DFT results

transition state of the gas-phase silylation TiCpCl3 + SiH4 → Ti(SiH3)CpCl2 + HCl, via the spin-singlet route
functional: ωB97X-D3(BJ)
breaking Ti–Cl bond length: 2.71 angstrom
Ti-Cl Mayer bond order (breaking bond): 0.44
breaking H–Si bond length: 2.03 angstrom
H-Si Mayer bond order (breaking bond): 0.12
length of the developing titanium–silicon bond: 2.64 angstrom
Mayer bond order of the forming Ti-Si bond: 0.79

gas-phase ligand exchange Ti(N(CH3)2)4 + AlCl3 → Ti(N(CH3)2)3Cl + Al(N(CH3)2)Cl2
functional: ωB97X-D3(BJ)
Ti-Cl distance (new bond, first product): 2.28 angstrom
Mayer bond order of the new Ti-Cl bond in the first product: 0.99
Hirshfeld charge q(Ti) in the first product: 0.45 e
Al-N distance (new bond, second product): 1.75 angstrom
BO_Mayer(Al–N) of the new bond in product 2: 1.25
Hirshfeld charge at the Al center of the second product: 0.55 e

gas-phase formation of TiCl4 and SiH2ClCH3 from Ti(CH3)Cl3 and SiH2Cl2 via ligand exchange
functional: ωB97X-D3(BJ)
Ti-Cl distance (new bond, first product): 2.16 angstrom
Mayer bond order of the new Ti-Cl bond in the first product: 1.20
Hirshfeld charge q(Ti) in the first product: 0.42 e
Si-C distance (new bond, second product): 1.86 angstrom
BO_Mayer(Si–C) of the new bond in product 2: 1.13
Hirshfeld charge at the Si center of the second product: 0.35 e

gaseous TiCl3(NHtBu)⁺, doublet, cation of: (tert-butylamido)trichlorotitanium
functional: ωB97X-D3(BJ)
remark: the ion is at best metastable
center-to-ligand Ti-Cl separation: 2.123 angstrom
r(Ti-N): 2.046 angstrom
smallest chlorine–titanium–chlorine angle: 112 °
widest Cl–Ti–Cl angle: 114 °
narrowest Cl–Ti–N angle: 103 °
∠(Cl–Ti–N)_max: 108 °

the gas-phase abstraction TiCl4 + SiH3 → TiCl3 + SiH3Cl
functional: ωB97X-D3(BJ)
length of the reacting Ti–Cl bond in the first reactant: 2.16 angstrom
Mayer bond order of the reacting Ti-Cl bond in the first reactant: 1.20
q_Hirshfeld(Ti) in the first reactant: 0.42 e

gas-phase insertion Ti(N(CH3)2)2Cl2 + SiH2 → Ti(N(CH3)2)2(SiH2Cl)Cl
functional: ωB97X-D3(BJ)
length of the reacting Ti–Cl bond in the first reactant: 2.23 angstrom
Mayer bond order of the reacting Ti-Cl bond in the first reactant: 1.03
q_Hirshfeld(Ti) in the first reactant: 0.45 e

abstraction TS for TiCl4(g) + SiCl3(g) → TiCl3(g) + SiCl4(g), reaction path with spin multiplicity 2
functional: ωB97X-D3(BJ)
breaking Ti–Cl bond length: 2.27 angstrom
Ti-Cl Mayer bond order (breaking bond): 0.87
length of the developing silicon–chlorine bond: 2.53 angstrom
Mayer bond order of the forming Si-Cl bond: 0.42